InSn5Ge6Si4 [P1], middle pair by DFT-r2SCAN => minimum distance between the two indium atoms 3.945 angstrom
monoclinic AlGa5InSb7 [Cm], closely spaced impurity pair by DFT-HSE06 => minimum distance between the two indium atoms 4.386 angstrom
Ga2Al9InP6Sb6 [P1], close pair by DFT-HSE06 => minimum distance between the two indium atoms 3.942 angstrom
tetragonal In2B25P27 [I-4m2], middle pair by DFT-HSE06 => minimum distance between the two indium atoms 4.627 angstrom